DFT results

gas-phase silylation reaction SiCl(CH3)3 + SiH4 → CH3Si(CH3)2SiH3 + HCl / PBE0-D3(BJ)//ωB97X-D3(BJ) (remark: not checked against measurements) / enthalpy of reaction at 298 K: 108.8 kJ/mol
gas-phase reaction CH3NCNCH3 → CH3NCN + CH3 / CCSD(T)//PBE0-D3(BJ) / reaction enthalpy at 298 K: 284.6 kJ/mol